## gaseous NbF4(NHtBu), name: (tert-butylamido)tetrafluoroniobium
ωB97X-D3(BJ) results
max. bond angle F-Nb-N: 117 °